Fe2Si2Y (I4/mmm, no. 139) by r2SCAN meta-GGA => shear modulus μ 72.8 GPa, tensile modulus 184 GPa